First-principles data

Task: estimate the transition-state theory with Eckart tunneling on ωB97M-V//ωB97X-D3(BJ) result for the gas-phase protolysis MoH2(EtCp)2 + HCl → MoH2(EtCp)Cl + EtCpH (EtCpH: 1-ethylcyclopentadiene) (remark: this method missed its lab check on rates).
Answer: log10 of the per-collision reaction probability at 100 °C in the high-pressure limit -20.5, log10 of the per-collision reaction probability at 200 °C in the high-pressure limit -17.2, log10 of the per-collision reaction probability at 300 °C in the high-pressure limit -15.0 and log10 of the per-collision reaction probability at 400 °C in the high-pressure limit -13.4

Q: What does B2GP-PLYP-D3(BJ)//ωB97X-D3(BJ) give for gaseous IrCp(CO)(NCMe) (name: (acetonitrile)(carbonyl)(cyclopentadienyl)iridium) (remark: not checked against measurements; the ion may have a lower form)?
A: The adiabatic electron affinity is 0.49 eV.

Q: What does r²SCAN+rVV10 give for a neutral S atom on P's site in clean GaP(110) (1.25 nm² cell)?
A: The net Bader charge on the S atom in the outermost atomic layer is -0.92 e, the second-layer S Bader charge is -0.96 e, the Bader atomic charge of S in layer 3 is -0.97 e, the atoms-in-molecules charge of S, fourth atomic layer is -0.96 e and the net atomic charge of S from Bader analysis, sixth layer is -0.96 e.

Q: What does r²SCAN+rVV10 with HSE06 band edges give for a Pt interstitial in cristobalite-like GeSe2 (I-42d) (with the pure elements as reservoirs) (remark: a lower state may be missing; not checked against measurements)?
A: The ΔHf (EF = E_VBM + Eg/2) is 0.80 eV and the defect charge state q (EF at midgap) is 0.00 e.